Formula; Space group; Case; Theory; Result
Ba2MgAu4Ge3; C222; As substituting for Ge (5-fold site), 1 in 9; r2SCAN; "lattice parameter a 6.517 Å; lattice parameter b 6.529 Å; unit-cell parameter c 10.87 Å; average distance from the dopant site to its 5 nearest neighbors 2.806 Å; ΔV/V (per-atom volumes) 0.153 %"
BaFeO₃; Pm3̄m; cobalt-on-iron substitution, dopant: Co, 12.5%; PBEsol; "lattice parameter a 3.889 Å; average distance from the dopant site to its 6 nearest neighbors 1.981 Å; ΔV/V (per-atom volumes) 0.314 %"
PtPd₃Sb; C2/m; gold-on-palladium substitution (next to 6 Pd, 1 Pt and 5 Sb), 1 out of 18; PBEsol; "lattice parameter a 8.785 Å; lattice parameter b 4.032 Å; unit-cell parameter c 9.047 Å; average distance from the dopant site to its 12 nearest neighbors 2.915 Å; ΔV/V (per-atom volumes) 0.813 %"
LaAg₂Sn; P6₃/mmc; germanium-on-tin substitution, 1 out of 8; r2SCAN; "lattice parameter a 4.788 Å; unit-cell parameter c 9.656 Å; average distance from the dopant site to its 6 nearest neighbors 2.822 Å; ΔV/V (per-atom volumes) -0.834 %"